DFT results

GaAl3O6 (space group P-1, triclinic) was studied in r2SCAN meta-GGA (remark: without LO-TO splitting), where its top optical phonon equals 821 cm-1.
Within r2SCAN meta-GGA, La2Bi4O9 (space group C2) (remark: without LO-TO splitting) is found to have a top optical phonon of 595 cm-1.